Calculated properties

We ran r²SCAN-D4/SMD//B3LYP-D4 with no outer waters on the formation of [Cu(C2H2O2S)(H2O)2]⁻ from [Cu(H2O)4]⁺ and C2H2O2S²⁻ in aqueous solution with release of 2 H2O (ligand, in any protonation state: thioglycolate) (remark: the same calculation in ωB97M-V/SMD missed its lab check; the method's mean absolute error on like measurements is 8.8 log units) and found that its common logarithm of the equilibrium binding constant at 25 °C is 25.5.
We ran r²SCAN-D4/SMD//B3LYP-D4 with 12 explicit outer waters on the reaction of [Cu(H2O)6]²⁺ with CH4N2S in water to give [Cu(CH4N2S)(H2O)5]²⁺ and H2O (ligand, in any protonation state: thiourea) (remark: the same calculation in ωB97M-V/SMD missed its lab check; the method's mean absolute error on like measurements is 1.9 log units; a structure keeps a stray imaginary mode) and found that its common logarithm of the equilibrium binding constant at 25 °C is 4.6.
We ran r²SCAN-D4/SMD//B3LYP-D4 with no outer waters on the aqueous equilibrium [Fe(C2O4)2(H2O)2]⁻ + C2O4²⁻ ⇌ [Fe(C2O4)3]³⁻ + 2 H2O (ligand, in any protonation state: oxalate) (remark: the same calculation in ωB97M-V/SMD missed its lab check; the method's mean absolute error on like measurements is 8.8 log units) and found that its common logarithm of the equilibrium binding constant at 25 °C is 14.7.
We ran ωB97M-V/SMD//B3LYP-D4 with 12 explicit outer waters plus a DLPNO-CCSD(T) correction found without them on the formation of [Au(C2H3O2)(H2O)] from [Au(H2O)2]⁺ and C2H3O2⁻ in aqueous solution with loss of H2O (ligand, in any protonation state: acetate) (remark: the same calculation in ωB97M-V/SMD missed its lab check; the method's mean absolute error on like measurements is 2.3 log units) and found that its common logarithm of the equilibrium binding constant at 25 °C is 6.6.
We ran ωB97M-V/SMD//B3LYP-D4 with no outer waters on the aqueous equilibrium [LaF5]²⁻ + F⁻ ⇌ [LaF6]³⁻ (remark: this method missed its lab check; the method's mean absolute error on like measurements is 8.1 log units) and found that its common logarithm of the equilibrium binding constant at 25 °C is 5.1 and its standard Gibbs free energy change for the reaction at 25 °C is -29.4 kJ mol⁻¹.
When the reaction [Fe(H2O)6]³⁺ + C3H5NO2S²⁻ ⇌ [Fe(C3H5NO2S)(H2O)3]⁺ + 3 H2O in aqueous solution (ligand, in any protonation state: L-cysteinate) is calculated with ωB97M-V/C-PCM//B3LYP-D4 with no outer waters (remark: the same calculation in ωB97M-V/SMD missed its lab check; a ligand is largely a radical, so the oxidation state is only formal), the common logarithm of the equilibrium binding constant at 25 °C is 54.5.
When the reaction [Ga(H2O)6]³⁺ + C4H4O6²⁻ ⇌ [Ga(C4H4O6)(H2O)4]⁺ + 2 H2O in aqueous solution (ligand, in any protonation state: L-tartrate) is calculated with ωB97M-V/SMD//B3LYP-D4 with 12 explicit outer waters (remark: this method missed its lab check; the method's mean absolute error on like measurements is 1.8 log units), the common logarithm of the equilibrium binding constant at 25 °C is 5.8 and the standard Gibbs free energy change for the reaction at 25 °C is -33.4 kJ mol⁻¹.
We ran r²SCAN-D4/SMD//B3LYP-D4 with 12 explicit outer waters on the binding of F⁻ to [TiF(H2O)5]²⁺ in aqueous solution to form [TiF2(H2O)4]⁺ and H2O (remark: the same calculation in ωB97M-V/SMD missed its lab check; the method's mean absolute error on like measurements is 1.9 log units) and found that its common logarithm of the equilibrium binding constant at 25 °C is 5.4.
We ran r²SCAN-D4/SMD//B3LYP-D4 with 12 explicit outer waters on the aqueous complexation reaction [Bi(H2O)8]³⁺ + H2PO4⁻ = [Bi(H2PO4)(H2O)7]²⁺ + H2O (ligand, in any protonation state: phosphate) (remark: the same calculation in ωB97M-V/SMD missed its lab check; the method's mean absolute error on like measurements is 1.9 log units) and found that its common logarithm of the equilibrium binding constant at 25 °C is 2.1.
When the aqueous-phase ligand substitution [Cu(H2O)6]²⁺ + C7H3NO4²⁻ → [Cu(C7H3NO4)(H2O)2] + 4 H2O (ligand, in any protonation state: dipicolinate) is calculated with r²SCAN-D4/SMD//B3LYP-D4 with 12 explicit outer waters (remark: the same calculation in ωB97M-V/SMD missed its lab check; the method's mean absolute error on like measurements is 1.9 log units; a structure keeps a stray imaginary mode), the common logarithm of the equilibrium binding constant at 25 °C is 16.7.
We ran PBE0-D3(BJ)/SMD//B3LYP-D4 with 12 explicit outer waters on the reaction [In(H2O)6]³⁺ + C2H6O7P2²⁻ ⇌ [In(C2H6O7P2)(H2O)4]⁺ + 2 H2O in aqueous solution (ligand, in any protonation state: 1-hydroxyethane-1,1-diphosphonate) (remark: the same calculation in ωB97M-V/SMD missed its lab check; the method's mean absolute error on like measurements is 2.2 log units) and found that its common logarithm of the equilibrium binding constant at 25 °C is 11.8.
When the reaction [Co(H2O)6]³⁺ + C3H4N2 ⇌ [Co(C3H4N2)(H2O)5]³⁺ + H2O in aqueous solution (ligand, in any protonation state: imidazole) is calculated with ωB97M-V/SMD//B3LYP-D4 with no outer waters (remark: this method missed its lab check; the method's mean absolute error on like measurements is 8.1 log units; a ligand is largely a radical, so the oxidation state is only formal; a species may have a lower form), the common logarithm of the equilibrium binding constant at 25 °C is 13.2 and the standard Gibbs free energy change for the reaction at 25 °C is -75.2 kJ mol⁻¹.
We ran PBE0-D3(BJ)/SMD//B3LYP-D4 with 12 explicit outer waters on the aqueous-phase ligand substitution [Cd(H2O)7]²⁺ + HO2⁻ → [Cd(HO2)(H2O)5]⁺ + 2 H2O (ligand, in any protonation state: peroxide) (remark: the same calculation in ωB97M-V/SMD missed its lab check; the method's mean absolute error on like measurements is 2.2 log units) and found that its common logarithm of the equilibrium binding constant at 25 °C is 5.6.
We ran ωB97M-V/SMD//B3LYP-D4 with no outer waters on the aqueous equilibrium [Zn(C3H4N2)(H2O)5]²⁺ + C3H4N2 ⇌ [Zn(C3H4N2)2(H2O)4]²⁺ + H2O (ligand, in any protonation state: pyrazole) (remark: this method missed its lab check; the method's mean absolute error on like measurements is 8.1 log units) and found that its common logarithm of the equilibrium binding constant at 25 °C is 1.5 and its standard Gibbs free energy change for the reaction at 25 °C is -8.6 kJ mol⁻¹.
We ran PBE0-D3(BJ)/SMD//B3LYP-D4 with 12 explicit outer waters on the aqueous equilibrium [AuI(H2O)] + I⁻ ⇌ [AuI2]⁻ + H2O (remark: the same calculation in ωB97M-V/SMD missed its lab check; the method's mean absolute error on like measurements is 2.2 log units) and found that its common logarithm of the equilibrium binding constant at 25 °C is 11.0.
We ran PBE0-D3(BJ)/SMD//B3LYP-D4 with 12 explicit outer waters on the reaction [Ru(NH2OH)(H2O)5]³⁺ + NH2OH ⇌ [Ru(NH2OH)2(H2O)4]³⁺ + H2O in aqueous solution (ligand, in any protonation state: hydroxylamine) (remark: the same calculation in ωB97M-V/SMD missed its lab check; the method's mean absolute error on like measurements is 2.2 log units) and found that its common logarithm of the equilibrium binding constant at 25 °C is 7.5.
We ran PBE0-D3(BJ)/SMD//B3LYP-D4 with 12 explicit outer waters on the reaction [In(H2O)6]³⁺ + I⁻ ⇌ [InI(H2O)5]²⁺ + H2O in aqueous solution (remark: the same calculation in ωB97M-V/SMD missed its lab check; the method's mean absolute error on like measurements is 2.2 log units) and found that its common logarithm of the equilibrium binding constant at 25 °C is 2.3.
When the formation of [Cu(NO2)(H2O)3] from [Cu(H2O)4]⁺ and NO2⁻ in aqueous solution with loss of H2O (ligand, in any protonation state: nitrite) is calculated with r²SCAN-D4/SMD//B3LYP-D4 with 12 explicit outer waters (remark: the same calculation in ωB97M-V/SMD missed its lab check; the method's mean absolute error on like measurements is 1.9 log units), the common logarithm of the equilibrium binding constant at 25 °C is 8.0.
We ran ωB97M-V/C-PCM//B3LYP-D4 with no outer waters on the formation of [Fe(C2H3O3)(H2O)4]²⁺ and 2 H2O from [Fe(H2O)6]³⁺ and C2H3O3⁻ in aqueous solution (ligand, in any protonation state: glycolate) (remark: the same calculation in ωB97M-V/SMD missed its lab check) and found that its common logarithm of the equilibrium binding constant at 25 °C is 23.1.
We ran ωB97M-V/SMD//B3LYP-D4 with no outer waters on the aqueous equilibrium [Ce(H2O)9]⁴⁺ + H2PO4⁻ ⇌ [Ce(H2PO4)(H2O)8]³⁺ + H2O (ligand, in any protonation state: phosphate) (remark: this method missed its lab check; the method's mean absolute error on like measurements is 8.1 log units) and found that its common logarithm of the equilibrium binding constant at 25 °C is 11.5 and its standard Gibbs free energy change for the reaction at 25 °C is -65.9 kJ mol⁻¹.
When Fe(CN)2(H2O)4(aq) + CN⁻ = Fe(CN)3(H2O)3⁻ + H2O (ligand, in any protonation state: cyanide) is calculated with LC-ωPBE-D3(BJ)/SMD//B3LYP-D4 with no outer waters (remark: the same calculation in ωB97M-V/SMD missed its lab check; the method's mean absolute error on like measurements is 8.8 log units; a species may have a lower form), the common logarithm of the equilibrium binding constant at 25 °C is 7.1.
When the aqueous equilibrium [Ba(H2O)9]²⁺ + C2O4²⁻ ⇌ [Ba(C2O4)(H2O)8] + H2O (ligand, in any protonation state: oxalate) is calculated with r²SCAN-D4/SMD//B3LYP-D4 with no outer waters (remark: the same calculation in ωB97M-V/SMD missed its lab check; the method's mean absolute error on like measurements is 8.8 log units), the common logarithm of the equilibrium binding constant at 25 °C is 4.9.
We ran ωB97M-V/C-PCM//B3LYP-D4 with no outer waters on the aqueous equilibrium [Cu(H2O)6]²⁺ + C2H7NO ⇌ [Cu(C2H7NO)(H2O)4]²⁺ + 2 H2O (ligand, in any protonation state: ethanolamine) (remark: the same calculation in ωB97M-V/SMD missed its lab check) and found that its common logarithm of the equilibrium binding constant at 25 °C is 12.1.
We ran ωB97M-V/SMD//B3LYP-D4 with no outer waters on the reaction [Bi(NH3)5(H2O)2]³⁺ + NH3 ⇌ [Bi(NH3)6(H2O)]³⁺ + H2O in aqueous solution (remark: this method missed its lab check; the method's mean absolute error on like measurements is 8.1 log units) and found that its common logarithm of the equilibrium binding constant at 25 °C is 0.8 and its standard Gibbs free energy change for the reaction at 25 °C is -4.8 kJ mol⁻¹.
When Cu(NO3)(H2O)3(aq) + NO3⁻ = Cu(NO3)2(H2O)2⁻ + H2O (ligand, in any protonation state: nitrate) is calculated with ωB97M-V/SMD//B3LYP-D4 with no outer waters (remark: this method missed its lab check; the method's mean absolute error on like measurements is 8.1 log units), the common logarithm of the equilibrium binding constant at 25 °C is 0.0 and the standard Gibbs free energy change for the reaction at 25 °C is -0.1 kJ mol⁻¹.
When the aqueous equilibrium [Cu(H2O)6]²⁺ + C4H5NO4²⁻ ⇌ [Cu(C4H5NO4)(H2O)3] + 3 H2O (ligand, in any protonation state: iminodiacetate) is calculated with r²SCAN-D4/SMD//B3LYP-D4 with 12 explicit outer waters (remark: the same calculation in ωB97M-V/SMD missed its lab check; the method's mean absolute error on like measurements is 1.9 log units; a structure keeps a stray imaginary mode), the common logarithm of the equilibrium binding constant at 25 °C is 17.6.
We ran ωB97M-V/SMD//B3LYP-D4 with no outer waters on the aqueous complexation reaction [Al(H2O)6]³⁺ + C2H3O2⁻ = [Al(C2H3O2)(H2O)5]²⁺ + H2O (ligand, in any protonation state: acetate) (remark: this method missed its lab check; the method's mean absolute error on like measurements is 8.1 log units) and found that its common logarithm of the equilibrium binding constant at 25 °C is 13.7 and its standard Gibbs free energy change for the reaction at 25 °C is -78.3 kJ mol⁻¹.
When the formation of [Al(C6H4NO2)(H2O)4]²⁺ and 2 H2O from [Al(H2O)6]³⁺ and C6H4NO2⁻ in aqueous solution (ligand, in any protonation state: picolinate) is calculated with ωB97M-V/SMD//B3LYP-D4 with 12 explicit outer waters (remark: this method missed its lab check; the method's mean absolute error on like measurements is 1.8 log units), the common logarithm of the equilibrium binding constant at 25 °C is 6.6 and the standard Gibbs free energy change for the reaction at 25 °C is -37.8 kJ mol⁻¹.
When the aqueous equilibrium [Ru(H2O)6]³⁺ + C7H6N2 ⇌ [Ru(C7H6N2)(H2O)5]³⁺ + H2O (ligand, in any protonation state: benzimidazole) is calculated with ωB97M-V/SMD//B3LYP-D4 with 12 explicit outer waters (remark: this method missed its lab check; the method's mean absolute error on like measurements is 1.8 log units), the common logarithm of the equilibrium binding constant at 25 °C is 9.5 and the standard Gibbs free energy change for the reaction at 25 °C is -54.3 kJ mol⁻¹.
We ran ωB97M-V/SMD//B3LYP-D4 with 12 explicit outer waters on the aqueous equilibrium [Ni(H3SiO4)(H2O)5]⁺ + H3SiO4⁻ ⇌ [Ni(H3SiO4)2(H2O)4] + H2O (ligand, in any protonation state: silicate) (remark: this method missed its lab check; the method's mean absolute error on like measurements is 1.8 log units) and found that its common logarithm of the equilibrium binding constant at 25 °C is 0.6 and its standard Gibbs free energy change for the reaction at 25 °C is -3.5 kJ mol⁻¹.
We ran ωB97M-V/C-PCM//B3LYP-D4 with no outer waters on the aqueous equilibrium [Cu(H2O)6]²⁺ + C2H2N3⁻ ⇌ [Cu(C2H2N3)(H2O)4]⁺ + 2 H2O (ligand, in any protonation state: 1,2,3-triazole) (remark: the same calculation in ωB97M-V/SMD missed its lab check) and found that its common logarithm of the equilibrium binding constant at 25 °C is 15.4.
When the reaction [Co(H2O)6]²⁺ + H2NSO3⁻ ⇌ [Co(H2NSO3)(H2O)5]⁺ + H2O in aqueous solution (ligand, in any protonation state: sulfamate) is calculated with ωB97M-V/C-PCM//B3LYP-D4 with no outer waters (remark: the same calculation in ωB97M-V/SMD missed its lab check), the common logarithm of the equilibrium binding constant at 25 °C is 5.3.